First-principles data

glassy zirconium titanium oxide (Ti/(Zr+Ti) = 0.33); r2SCAN+rVV10 (remark: a learned potential made the glass); mass density 5.027 g/cm³; Young's modulus E 135 GPa; average number of nearest neighbors per cation 6.27; mean bond distance 2.077 Å; formation energy per atom (E_form) -3.54 eV atom⁻¹
glassy HfSiYLaOx (Hf:Si:Y:La = 62:19:13:6); DFT (r2SCAN) (remark: a learned potential made the glass); static dielectric constant 16.9
amorphous Hf64Si27Zr9 oxynitride with 6% N; DFT (r2SCAN) (remark: a learned potential made the glass); static dielectric constant 13.5
glassy SiHfLaOx (Si:Hf:La = 50:40:10); DFT (r2SCAN) (remark: a learned potential made the glass); static dielectric constant 10.2
amorphous Hf62La30Ta8 oxide; r2SCAN with HSE06's shift (remark: a learned potential made the glass); calculated E_Tauc 5.29 eV; real part of the refractive index at 633 nm 2.069
glassy SnZnGaOx (Sn:Zn:Ga = 40:34:26); r2SCAN with HSE06's shift (remark: a learned potential made the glass); real part of the refractive index at 633 nm 2.030
glassy Hf-La-O-N (cation ratio Hf:La = 65:35, N/(N+O) = 0.5); DFT (r2SCAN) (remark: a learned potential made the glass); static dielectric constant 25.2
amorphous Si36H27B21N16 at 2.011 g/cm³; r2SCAN with HSE06's shift (remark: a learned potential made the glass; this method failed a lab check: refractive index); real part of the refractive index at 633 nm 2.950
glassy BiZrTaOx (Bi:Zr:Ta = 53:38:9); r2SCAN+rVV10 (remark: a learned potential made the glass); mass density 7.485 g/cm³; Young's modulus E 74.0 GPa; average number of nearest neighbors per cation 5.68; mean bond distance 2.195 Å; formation energy per atom (E_form) -2.46 eV atom⁻¹
glassy Si-Y-O-N (cation ratio Si:Y = 65:35, N/(N+O) = 0.27); hybrid DFT (HSE06) (remark: a learned potential made the glass); calculated band gap including tail states 4.43 eV
glassy TaAlYOx (Ta:Al:Y = 71:17:12); r2SCAN+rVV10 (remark: a learned potential made the glass); mass density 6.714 g/cm³; Young's modulus E 89.1 GPa; average number of nearest neighbors per cation 5.47; mean bond distance 1.983 Å; formation energy per atom (E_form) -3.14 eV atom⁻¹
amorphous Zn60In40 oxide; r2SCAN+rVV10 (remark: a learned potential made the glass); mass density 6.164 g/cm³; Young's modulus E 96.1 GPa; average number of nearest neighbors per cation 4.64; mean bond distance 2.060 Å; formation energy per atom (E_form) -1.64 eV atom⁻¹
glassy Al-Si-B-Mg-O-N (cation ratio Al:Si:B:Mg = 38:31:16:15, N/(N+O) = 0.3); r2SCAN with HSE06's shift (remark: a learned potential made the glass); calculated E_Tauc 5.26 eV; real part of the refractive index at 633 nm 1.706
glassy SiPGeOx (Si:P:Ge = 80:13:7); r2SCAN+rVV10 (remark: a learned potential made the glass); mass density 2.323 g/cm³; Young's modulus E 61.0 GPa; average number of nearest neighbors per cation 4.02; mean bond distance 1.620 Å; formation energy per atom (E_form) -2.78 eV atom⁻¹
glassy Ge–Si–Te–Se (25 at.% Ge, 8 at.% Si, 14 at.% Te and 53 at.% Se); DFT (r2SCAN) (remark: a learned potential made the glass); static dielectric constant 10.8
glassy NbTiTeOx (Nb:Ti:Te = 35:13:52); r2SCAN+rVV10 (remark: a learned potential made the glass); mass density 4.948 g/cm³; Young's modulus E 57.3 GPa; average number of nearest neighbors per cation 4.75; mean bond distance 1.950 Å; formation energy per atom (E_form) -2.05 eV atom⁻¹
glassy Hf-Y-O-N (cation ratio Hf:Y = 64:36, N/(N+O) = 0.18); DFT (r2SCAN) (remark: a learned potential made the glass); static dielectric constant 20.6
amorphous SiCN:H (46 at.% Si, 11 at.% C, 28 at.% N and 15 at.% H, 2.765 g/cc); r2SCAN with HSE06's shift (remark: a learned potential made the glass; this method failed a lab check: refractive index); real part of the refractive index at 633 nm 2.656
glassy LaHfOx (La:Hf = 82:18); DFT (r2SCAN) (remark: a learned potential made the glass); static dielectric constant 24.8
glassy AlTiOx (Al:Ti = 58:42); r2SCAN+rVV10 (remark: a learned potential made the glass); mass density 3.523 g/cm³; Young's modulus E 137 GPa; average number of nearest neighbors per cation 5.06; mean bond distance 1.873 Å; formation energy per atom (E_form) -3.24 eV atom⁻¹
glassy Ge–As–Te–S (24 at.% Ge, 30 at.% As, 26 at.% Te and 20 at.% S); r2SCAN with HSE06's shift (remark: a learned potential made the glass; this method failed a lab check: Tauc gap, between like materials); calculated E_Tauc 0.797 eV
amorphous La66Ba34 oxide; r2SCAN with HSE06's shift (remark: a learned potential made the glass); calculated E_Tauc 4.43 eV; real part of the refractive index at 633 nm 2.013
glassy Ge–Te–Se (22 at.% Ge, 62 at.% Te and 16 at.% Se); r2SCAN+rVV10 (remark: a learned potential made the glass); mass density 5.231 g/cm³; Young's modulus E 19.2 GPa; average atomic coordination 2.53; mean bond distance 2.633 Å; formation energy per atom (E_form) 0.0173 eV atom⁻¹
glassy Ge–As–Se (15 at.% Ge, 35 at.% As and 50 at.% Se); r2SCAN+rVV10 (remark: a learned potential made the glass); mass density 4.421 g/cm³; Young's modulus E 19.1 GPa; average atomic coordination 2.65; mean bond distance 2.425 Å; formation energy per atom (E_form) -0.0841 eV atom⁻¹
glassy Sb–Te (59 at.% Sb and 41 at.% Te); r2SCAN with HSE06's shift (remark: a learned potential made the glass); real part of the refractive index at 1550 nm 5.616
glassy Si-B-O-N (cation ratio Si:B = 89:11, N/(N+O) = 0.1); r2SCAN with HSE06's shift (remark: a learned potential made the glass); calculated E_Tauc 7.17 eV; real part of the refractive index at 633 nm 1.522
glassy TaLaSiOx (Ta:La:Si = 74:19:7); r2SCAN with HSE06's shift (remark: a learned potential made the glass); calculated E_Tauc 4.75 eV; real part of the refractive index at 633 nm 2.080
amorphous Si55H45 at 1.691 g/cm³; DFT (r2SCAN) (remark: a learned potential made the glass); static dielectric constant 7.88
amorphous Sn80Si12Al8 oxide; r2SCAN+rVV10 (remark: a learned potential made the glass); mass density 5.954 g/cm³; Young's modulus E 123 GPa; average number of nearest neighbors per cation 5.62; mean bond distance 2.016 Å; formation energy per atom (E_form) -1.96 eV atom⁻¹
amorphous Sb19As16Se65; r2SCAN+D3 (remark: a learned potential made the glass); calculated band gap Eg excluding band-tail states 1.35 eV
glassy InSnSiOx (In:Sn:Si = 49:39:12); r2SCAN with HSE06's shift (remark: a learned potential made the glass); calculated E_Tauc 2.45 eV; real part of the refractive index at 633 nm 2.014
glassy Ge–As–Te (27 at.% Ge, 31 at.% As and 42 at.% Te); DFT (r2SCAN) (remark: a learned potential made the glass); static dielectric constant 19.2